DFT results

r2SCAN+rVV10 gives the reaction Hf(NMe2)4 → Hf(NMe2)3* + NMe2* (Hf(NMe2)4 = tetrakis(dimethylamido)hafnium) at a full inhibitor layer of tris(dimethylamino)(methyl)silane (bound by SiMe(NMe2)3 → SiC5H15N2* + C2H6N*; 1.3 per nm²) on bare W(110) (1.48 nm² cell) (remark: the inhibitors move aside, over an unknown barrier) a net Bader charge of the reacting W atom at the TS of 0.28 e, a net Bader charge of the reacting Hf atom at the TS of 2.37 e and a net Bader charge of the reacting N atom at the TS of -1.21 e.